First-principles data

[r2SCAN ΔSCF on r2SCAN+rVV10 geometries] bare Ir(111), I atom (bonded to Ti, and to 3 Ir of the surface) of intact adsorbed TiI4, coverage 0.98 per nm² (remark: its lab check passed, but had no case like this; partly dissociated, with a bond stretched by over 18%; at best metastable, as a reacted form is lower): I 3d5/2 core-level binding energy (CLBE, Fermi-level reference, aligned to one measured peak) = 619.83 eV